Computed values

## non-crystalline HfO$_{2}$ with 6.7 surface OH groups per square nanometer, reaction HfCl4 → HfCl3* + Cl* at a full inhibitor layer of butyl(dimethylamino)dimethylsilane (bound by SiMe2(nBu)(NMe2) + H* → SiC6H15* + C2H7N; 2.5 per nm²), lateral cell area: 1.19 nm²
r2SCAN+rVV10 results
remark: not checked against measurements; one patch of a glass that a learned potential made; the top may be a constrained point on the way into the layer; the top of the way in, as none of the reaction's own was located
ΔE‡ relative to the separated reactants: 0.76 eV
E$_{TS}$(inhibited) − E$_{TS}$(uninhibited), each at its best site: 3.04 eV